First-principles data

PuCa2O6 in #58 / r2SCAN / Bader volume averaged over Ca sites: 12.5 Å3 / Bader volume averaged over Pu sites: 12.6 Å3 / Bader volume averaged over O sites: 17.3 Å3
Fe5Ta in #65 / r2SCAN / formation energy per atom: 0.0 eV per atom
C14 Laves phase Tc2Dy / r2SCAN (remark: elastically unstable) / second-order elastic constant C11: 187 GPa / second-order elastic constant C12: 194 GPa / second-order elastic constant C13: 149 GPa / second-order elastic constant C33: 233 GPa / second-order elastic constant C44: 4.0 GPa
PtI3 in C2/c / r²SCAN+rVV10 / shear modulus: 14.7 GPa / Young's modulus E: 36.3 GPa / Poisson's coefficient ν: 0.23 / crystal density: 7.21 g/cc / bulk modulus (K): 21.3 GPa / universal anisotropic index: 0.48 [experiment: density 7.414 g/cm³]